Computed values

formula & symmetry & theory & magnetic moment [μ_B/atom] \\
\hline
LiB2O3F & R3 & DFT-r2SCAN & 0.00 \\
rubidium potassium selenide RbKSe$_2$ & No. 189 & r²SCAN+rVV10 & 0.00 \\
sodium platinum oxide Na$_2$PtO$_3$ & No. 12 & DFT-r2SCAN & 0.00 \\
silver gold iodide AgAuI$_2$ & No. 115 & DFT-r2SCAN & 0.00 \\